Computed values

Formula & Symmetry & Case & Theory & Result \\
\hline
monoclinic Sr₂Sc₂O₅ & C2/m & at 5 GPa & r²SCAN & distance from strontium to the furthest atom in its first coordination sphere 2.644 Å; volumetric strain -8.366 % \\
Sr2Bi2O7 & Imma & - & HSE & distance from strontium to the furthest atom in its first coordination sphere 2.944 Å \\